Q: What does PBEsol give for La3CuN3 (P4/mmm)?
A: The N(E) within ~0.4 eV of E<sub>F</sub> is 0.225 states/eV per atom.

Task: estimate the MACE-MPA-0 (machine-learned potential) result for the Ni<sub>Cu</sub> defect in theta-CuGa<sub>2</sub> (P4/mmm) (sublattice concentration 1/8).
Answer: ΔE<sub>sub</sub> -0.68 eV

Task: estimate the AM05 result for the Vac<sub>Sb</sub>[0] defect (next to 4 Al) in GaAl<sub>4</sub>As<sub>2</sub>Sb<sub>3</sub> (P1) (40-site supercell) (remark: doubtful: the moment doesn't fit the electron count, so bands are partly filled on this k-mesh).
Answer: total magnetic moment per cell 0.893 μ_B and largest atomic spin magnetic moment 0.083 μ_B

Q: What does MVS give for Rh<sub>2</sub>Co<sub>5</sub> (R-3m)?
A: The N(E) within ~0.4 eV of E<sub>F</sub> is 0.985 states/eV per atom, the spin polarisation in the vicinity of the Fermi level is -66.42 % and the largest atomic spin magnetic moment is 1.982 μ_B.

Q: What does vdW-DF2 give for TiTaW<sub>2</sub> (Imm2)?
A: The polycrystalline shear wave velocity is 2.170 km s⁻¹ and the Debye characteristic temperature from elastic data is 279.0 K.

Task: estimate the PBEsol result for CdHg3Te4 (Amm2).
Answer: average distance d<sub>avg</sub> from Hg to the 4 nearest atoms 2.831 Å

Task: estimate the r2SCAN result for the Cu<sub>Mg</sub> defect in ordered Mg<sub>0.25</sub>Zn<sub>0.75</sub>O (Cmcm) (sublattice concentration 1/4).
Answer: total magnetic moment per cell 1 μ_B and largest atomic spin magnetic moment 0.668 μ_B

Q: What does LDA give for Ag<sub>2</sub>HgSnS<sub>2</sub>Se<sub>2</sub> (Fmm2)?
A: The enthalpy of formation is -0.24 eV per atom.

Task: estimate the PBEsol result for Sn<sub>2</sub>Ge<sub>2</sub>RuP<sub>4</sub> (P1).
Answer: enthalpy of formation -0.18 eV per atom

Task: estimate the HSE06 result for ScAuCuGa (110) (F-43m) (slab thickness = 8.9 Å).
Answer: calculated band gap E<sub>g</sub> 0.00 eV

Task: estimate the LDA result for the Al<sub>B</sub> defect (next to 3 N) in B<sub>5</sub>N<sub>4</sub>As (Imm2) (sublattice concentration 1/25) (remark: doubtful: it includes the strain energy of another functional's geometry).
Answer: ΔE<sub>sub</sub> 1.51 eV

Task: estimate the SevenNet-0 (machine-learned potential) result for Rh<sub>2</sub>Co<sub>3</sub>Ni (P3m1).
Answer: softest optical mode frequency at q = 0 (negative if unstable) 56.93 1/cm

Q: What does HSE06 give for KBaSb (110) (F-43m) (slab thickness = 17.3 Å)?
A: The average distance from each atom to its closest neighbor is 3.501 Å, the z<sub>max</sub> − z<sub>min</sub> of the slab's atomic positions is 15.09 Å and the closest atom–atom distance is 3.409 Å.

Task: estimate the HSE06 result for Mg<sub>2</sub>Cd<sub>2</sub>STe<sub>3</sub> (Cm).
Answer: calculated band gap E<sub>g</sub> 2.05 eV

Task: estimate the PBEsol result for the Vac<sub>Al</sub>[0] defect (next to 2 Al and 3 Ni) in Y<sub>3</sub>NiAl<sub>3</sub> (P-1) (28-atom supercell, referenced to the pure elements) (remark: doubtful: it relaxed to a cell whose proportions differ from the given one's by over 8%).
Answer: defect formation enthalpy ΔH<sub>f</sub> 2.22 eV

Task: estimate the PBEsol result for Cu<sub>2</sub>HgGeS<sub>3</sub>Se (010) (Cm) (slab thickness = 11.7 Å).
Answer: E<sub>vac</sub> − E<sub>CBM</sub> 4.93 eV

Task: estimate the PBEsol result for LaRu<sub>2</sub>Ga<sub>2</sub>B (P4/mmm).
Answer: N(E) within ~0.4 eV of E<sub>F</sub> 0.352 states/eV per atom

Task: estimate the HSE03 result for a sheet of YTeBr (Pmmn) (2 layers).
Answer: calculated lowest direct band-gap energy E<sub>dir</sub> 2.060 eV

Task: estimate the HSE06 result for the Sb<sub>Sn</sub> defect in Ca<sub>6</sub>Sn<sub>2</sub>NF (I4/mmm) (sublattice concentration 1/6).
Answer: calculated maximum gap around the Fermi energy 0.557 eV and calculated energy gap between occupied and unoccupied states 0.000 eV

Q: What does SCAN+rVV10 give for PtAu<sub>3</sub> (P-6m2) (remark: doubtful: it includes the strain energy of another functional's geometry)?
A: The enthalpy of formation is 0.05 eV per atom.

Task: estimate the r2SCAN-L result for FeCo4 (I4/m).
Answer: magnetic moment per atom 1.93 μB/atom
Experimentally, Fe0.2Co0.8 (alloy) has a saturation moment per atom of 1.95 μB.

Q: What does PBEsol give for TiCoP (001) (Pnma) (slab thickness = 6.8 Å)?
A: The surface energy is 2.97 J/m^2.

Q: What does HSE06 give for AlB2-type chromium diboride (10-11) (slab thickness = 5.8 Å) (remark: doubtful: it includes the strain energy of another functional's geometry)?
A: The surface energy is 2.66 J/m^2.

Q: What does PBEsol give for Ca<sub>2</sub>Pd<sub>3</sub> (100) (P4/mbm) (slab thickness = 3.5 Å) (remark: doubtful)?
A: The WF is 3.17 eV.

Task: estimate the PET-OMat-S (machine-learned potential) result for the As<sub>N</sub> defect (site 6 of 6) in YTa<sub>3</sub>N<sub>6</sub> (P2<sub>1</sub>/m) (sublattice concentration 1/24).
Answer: ΔE<sub>sub</sub> 4.31 eV

Task: estimate the r2SCAN result for the In<sub>Ag</sub>[0] defect in Zr<sub>5</sub>AgIn<sub>3</sub> (P6<sub>3</sub>/mcm) (36-site supercell).
Answer: N(E) within ~0.4 eV of E<sub>F</sub> 0.840 states/eV per atom

Task: estimate the PBEsol result for P substituting for Se (next to 1 Mg and 3 Zn) in MgZnSe2 (P3m1) (1 in 18) (remark: doubtful).
Answer: total magnetic moment per cell 0.183 μ_B and largest atomic spin magnetic moment 0.028 μ_B

Q: What does r2SCAN give for KAg<sub>3</sub>Te<sub>2</sub> (110) (C2/m) (slab thickness = 8.6 Å)?
A: The average distance from each atom to its closest neighbor is 2.858 Å, the z<sub>max</sub> − z<sub>min</sub> of the slab's atomic positions is 7.485 Å and the closest atom–atom distance is 2.619 Å.

Q: What does PBEsol give for Ca<sub>3</sub>Zn<sub>4</sub> (010) (Immm) (slab thickness = 4.4 Å)?
A: The surface energy is 0.83 J/m^2.

Task: estimate the HSE06 result for K<sub>2</sub>Ni<sub>4</sub>TeSe<sub>3</sub> (Amm2).
Answer: enthalpy of formation -0.53 eV per atom

Task: estimate the r2SCAN+SOC result for Hf<sub>2</sub>IrSi<sub>2</sub> (Immm).
Answer: N(E) within ~0.2 eV of E<sub>F</sub> 0.493 states/eV per atom

Task: estimate the PBEsol result for MAX-phase Ti<sub>2</sub>AlN (10-10) (slab thickness = 12.8 Å).
Answer: WF 3.81 eV